Simulation summary

monoclinic MnGa2O4 (manganese gallate) in C2/m, (010) facet, 4.5 Å thick layer by SevenNet-l3i5 (machine-learned potential) (remark: not the ground state) -> E_surf 1.15 J m-2
monoclinic Ba4GeO8Si in Pm by HSE -> mean nearest-neighbour (NN) distance of silicon for a coordination number of 4 1.639 angstrom, mean nearest-neighbour (NN) distance of germanium for a coordination number of 4 1.755 angstrom
4Hb-tantalum disulfide by HISS+SOC -> calculated band gap 0.00 eV
tetragonal Pb5S3Se2(110) surface in I4/mmm, 9.0 Å thick layer by GGA-PBEsol -> E_surf 0.30 J m-2